According to PET-OMat-S (machine-learned potential), Ni9Mo2Ti (space group R3m) (-1% [0001] uniaxial strain) has an atomic volume of 12 Å³ per atom.

At the PBEsol level, PbHg3Te4 (space group Cm) (remark: doubtful) shows an atomic volume of 34 Å³ per atom.

At the SevenNet-0 (machine-learned potential) level, FeCa3N3 (space group P6_3/m) shows an atomic volume of 16 Å³ per atom.

At the PBE level, Ti3P2S3 (space group P-62m) shows an atomic volume of 17 Å³ per atom.

According to PBEsol, Al3CuNiCo (space group Cmcm) (9 GPa) has an atomic volume of 12 Å³ per atom.

According to PBEsol, Sn2Cu3Ag3 (space group Pmm2) (2.5 GPa) has an atomic volume of 16 Å³ per atom.

According to PBEsol, NbTaLi2O6 (space group R3) ((0001) biaxial strain, ε = +1%) has an atomic volume of 11 Å³ per atom.

According to rev-vdW-DF2, TiWSeTe3 (space group P3m1) has an atomic volume of 25 Å³ per atom.

According to MACE-MPA-0 (machine-learned potential), ScHf2TaO8 (space group I-4) has an atomic volume of 11 Å³ per atom.

At the PET-OMAD-S (machine-learned potential) level, GeSi2C2Sn (space group Imm2) (9 GPa) shows an atomic volume of 14 Å³ per atom.

At the PBEsol level, Ru2Pt2GeSi3 (space group Pm) shows an atomic volume of 14 Å³ per atom.

At the PBEsol level, YSc2AlN4 (space group I-4m2) shows an atomic volume of 11 Å³ per atom.